{"compound": "gaseous MoF5(SH)", "system": "name: pentafluoro(sulfanyl)molybdenum", "method": "binary-encounter-Bethe (BEB) theory on Hartree-Fock orbitals with an ωB97M-V threshold", "remark": "not checked against measurements; Hartree-Fock's electronic state may differ from DFT's", "electron-impact total ionization cross section (TICS) at 100 eV [Å²]": 10.9, "electron-impact total ionization cross section (TICS) at 200 eV [Å²]": 9.86, "electron-impact total ionization cross section (TICS) at 500 eV [Å²]": 6.45, "electron-impact total ionization cross section (TICS) at 1000 eV [Å²]": 4.10}
{"compound": "stack of monoclinic HfO2(010) between TiN(001) electrodes with 3.7 more O per nm²", "system": "IF2", "method": "PBEsol", "remark": "one small model of the interface; the same calculation in HSE06 failed its lab check on electron barriers", "hole barrier height from the Fermi level to the oxide VBM [eV]": 2.50}
{"compound": "amorphous InGaZnO4", "system": "In atom (bonded to 6 O; 3.37 Å from the defect) at an O vacancy (charge +2; the missing O was bonded to 1 In, 1 Ga and 1 Zn; nearest metals In at 2.1 Å, Ga at 2.3 Å, Zn at 2.4 Å, In at 3.0 Å and In at 3.4 Å)", "method": "r2SCAN", "remark": "such values missed their lab check, which had only other elements; a learned potential made the glass", "indium-115 quadrupolar coupling C_Q [MHz]": -207, "EFG tensor asymmetry": 0.65}
{"compound": "amorphous HfO2 with 6.7 OH per nm²", "system": "surface Hf atom (bonded to 6 O, and to F of the adsorbate; 3.1 Å below the adsorbate-free surface's top heavy atom) beside intact adsorbed XeF2, coverage 0.84 per nm²", "method": "r2SCAN ΔSCF on r2SCAN+rVV10 geometries", "remark": "its lab check passed, but had no case like this; one small patch, and a learned potential made the glass; at best metastable, as a reacted form is lower; less sure for a transition metal in a compound", "Hf 4f7/2 binding energy shift relative to the substrate peak [eV]": 0.42, "initial-state contribution to the substrate-referenced hafnium 4f7/2 binding-energy shift [eV]": 0.27, "Hf 4f7/2 final-state shift vs. the substrate line [eV]": 0.15}
{"compound": "gaseous Mo(CO)4(NH3)", "system": "name: amminetetracarbonylmolybdenum", "method": "binary-encounter-Bethe (BEB) theory on Hartree-Fock orbitals with an ωB97M-V threshold", "remark": "not checked against measurements; Hartree-Fock's electronic state may differ from DFT's", "electron-impact total ionization cross section (TICS) at 50 eV [Å²]": 17.8, "electron-impact total ionization cross section (TICS) at 70 eV [Å²]": 19.4, "electron-impact total ionization cross section (TICS) at 100 eV [Å²]": 19.4, "electron-impact total ionization cross section (TICS) at 200 eV [Å²]": 16.2, "electron-impact total ionization cross section (TICS) at 500 eV [Å²]": 9.91, "electron-impact total ionization cross section (TICS) at 1000 eV [Å²]": 6.12}
{"compound": "amorphous InGaZnO_x (In/Ga/Zn molar ratio 1/3/6)", "system": "O atom (bonded to 1 In, 1 Ga and 2 Zn; 2.88 Å from the defect) at interstitial H (charge +1; as a hydroxyl; nearest metals Zn at 2.5 Å, In at 2.5 Å, Zn at 2.8 Å, In at 2.8 Å and Zn at 2.8 Å)", "method": "HSE06 on r2SCAN geometries", "remark": "such values missed their lab check; a learned potential made the glass", "C_Q(¹⁷O) [MHz]": -2.10}
{"compound": "sublimation 1/2 Al2(dmae)2Cl4(s) → AlC4Cl2H10NO(g)", "system": "molecular solid, space group: P21/c, formula units per primitive cell: 2, packing: hypothetical, from the Ga analog", "method": "r2SCAN+rVV10//rev-vdW-DF2", "remark": "the same calculation in rev-vdW-DF2 missed its lab check on differences between like compounds", "electronic energy change on sublimation (no vibrational terms) [kJ mol⁻¹]": 180.5, "solid-to-gas enthalpy change at 298 K [kJ mol⁻¹]": 173.8}
{"compound": "4H-SiC", "system": "F interstitial (F_i), 4H polytype, charge state +1", "method": "r2SCAN", "remark": "such values missed their lab check", "initial-state C 1s core-level shift ΔE_B with respect to the perfect crystal for the atom at 3.3 Å from the defect centre [eV]": 0.49, "initial-state C 1s core-level shift ΔE_B with respect to the perfect crystal for the atom at 3.5 Å from the defect centre [eV]": 0.47, "initial-state C 1s core-level shift ΔE_B with respect to the perfect crystal for the atom at 4.1 Å from the defect centre [eV]": 0.81}
{"compound": "[Pd(NH3)2(H2O)2]2+ in water", "system": "SP-4 geometry, singlet spin state", "method": "ωB97M-V/SMD//B3LYP-D4 with 12 explicit outer waters", "total charge on the outer waters from IAO population analysis [e]": 0.42}
{"compound": "oxygen vacancy (V_O) in amorphous indium gallium zinc oxide with In:Ga:Zn = 1:1:2", "system": "162-atom supercell, sample 5, E_F at the CBM, referenced to ½O2", "method": "r2SCAN", "remark": "a learned potential made the glass; not checked against measurements", "E_f at the most stable site (q = +2) [eV]": 2.54, "E_f at the most stable site (q = 0) [eV]": 2.63}
{"compound": "the reaction Ir(CH2CHCH2)* + O* → Ir(CH2CHCH)* + OH* on Ir(211)", "method": "optB88-vdW//rev-vdW-DF2", "remark": "the same calculation in rev-vdW-DF2 missed its lab check", "activation energy E_a (reference: reactants adsorbed separately) [eV]": 1.48}
{"compound": "Ta", "space_group": "Im-3m, #229", "system": "free-standing (111) nanofilm (thickness 1.15 nm), 12 monolayers", "method": "r2SCAN", "remark": "magnetic here, unlike the bulk, perhaps spuriously", "relaxed d_1,2 (top layer = 1) [Å]": 0.712, "relaxed d_2,3 (top layer = 1) [Å]": 0.787, "relaxed d_3,4 (top layer = 1) [Å]": 1.121}
{"compound": "an adlayer of CH3C on Al-terminated Al3Ta(110)", "system": "1.4 nm² cell", "method": "rev-vdW-DF2", "remark": "the surface itself rearranges; at best metastable in rev-vdW-DF2", "WF at 10.0 per nm² [eV]": 3.48}
{"compound": "MoOCl4 on clean Cu2O(111)", "system": "intact molecule, surface coverage 0.81 nm^-2", "method": "r2SCAN+rVV10", "remark": "partly dissociated, with a bond stretched by over 18%; the gap nearly closes, so it's sensitive to the cell and method; distant slab atoms move, so it may depend on the cell's size; the surface is metastable, as it has a lower form; at best metastable, as a reacted form is lower in r2SCAN+rVV10", "E_def(surface) [eV]": 1.47, "deformation energy of the adsorbate [eV]": 2.69, "interaction energy between the deformed adsorbate and the deformed surface [eV]": -7.89, "change in nonlocal dispersion energy on adsorption [eV]": -0.61, "ZPE change on adsorption [eV]": 0.01, "largest harmonic wavenumber of the adsorbed species [cm-1]": 828}
{"compound": "coherently strained Os on Pt(110)", "method": "RPBE", "remark": "the same calculation in r2SCAN+rVV10 missed its lab check on wetting; the program warned about an electronic state", "ΔE per atom for adding monolayer 3 from unstrained bulk metal [eV]": 0.23}
{"compound": "near-interfacial V_O defect containing 2 added H atoms, a-Al2O3 on a-SiO2", "system": "distance from interface 1 into the amorphous Al2O3: 0.6 Å", "method": "HSE06", "remark": "one site in one model; the passivant doesn't stay bonded at the defect; includes a wider rearrangement of the stack; an unsure charge correction; its depth differs with its charge; this method missed its lab check", "(+4/+2) charge transition level above the VBM of amorphous Al2O3 [eV]": 1.81}